DFT results

compound; symmetry; method; calculated E_g^dir [eV]
W3MoTe8; P-6m2; HSEsol; 1.245